trivanadium tetrasulfide (V₃S₄) (P6₃/m, #176), Ag interstitial defect | DFT-r2SCAN | interstitial silver binding energy: -0.84 eV | change in cell volume induced by one extra silver atom: 5.3 Å^3 | change in total magnetization of the cell upon insertion of one Ag atom: 0.96 Bohr magnetons